{"formula": "CaZn5(20-21) surface", "sg": "#191", "xc": "r2SCAN", "work function [eV]": 3.8}
{"formula": "Fe2CoB2", "sg": "#127", "xc": "r2SCAN", "mean absorption of a small sphere in water from 700 to 1350 nm [μm² per μm³]": 5.5, "mean absorption of a small sphere in water from 400 to 700 nm [μm² per μm³]": 14.2}
{"formula": "Sc5GeTe5", "sg": "#12", "xc": "the Boltzmann equation for a metal (r2SCAN, scaled by Ziman's formula, with PBEsol's spin-orbit correction)", "phonon-limited resistivity at 77 K by Ziman's formula in r2SCAN, with any correction for spin-orbit coupling [μΩ cm]": 5.57}
{"formula": "Fe4RhSi", "sg": "P4/mmm", "xc": "r2SCAN+DMFT at 600 K with a fixed double counting, paramagnetic, with an assumed rate for phonons", "resistivity at 600 K by DMFT [μΩ cm]": 123, "Seebeck coefficient at 600 K by DMFT [μV/K]": 7.5}
{"formula": "perovskite SrBiO3", "xc": "r2SCANh", "formation energy [eV per atom]": -2.0}
{"formula": "Ag2AsS2", "sg": "#7", "xc": "HSE06", "calculated band gap [eV]": 1.3}
{"formula": "MgNi2Sn2", "sg": "#164", "xc": "r2SCAN", "volume [Å³ per atom]": 17}
{"formula": "ordered Ga0.75Al0.25N(011) surface", "sg": "#6", "xc": "r2SCAN", "surface energy [J/m²]": 2.0}